First-principles data

r2SCAN, from the optical spectrum run on CaAuSn [F-43m] finished: plasma frequency ω_p of the free electrons = 4.54 eV
r2SCAN, from the optical spectrum run on SnGeSbP [P4mm] finished: plasma frequency ω_p of the free electrons = 7.50 eV
r2SCAN, from the optical spectrum run on Zr₃N₂ [#71] finished: plasma frequency ω_p of the free electrons = 4.30 eV
r2SCAN, from the optical spectrum run on Sr2Nd4Y2Bi4O6Te [I4/mmm] finished: plasma frequency ω_p of the free electrons = 4.40 eV
r2SCAN, from the optical spectrum run on TiAl₉Cu₅S₂₀ [#166], wavelength: 555, thickness: 200 finished: plasma frequency ω_p of the free electrons = 2.23 eV
r2SCAN, from the optical spectrum run on LiGe [#10] finished: plasma frequency ω_p of the free electrons = 6.93 eV
r2SCAN+rVV10, from the optical spectrum run on BaBiO3 [Pm-3m] finished: plasma frequency ω_p of the free electrons = 4.09 eV
r2SCAN, from the optical spectrum run on osmium dioxide [#136] finished: plasma frequency ω_p of the free electrons = 3.34 eV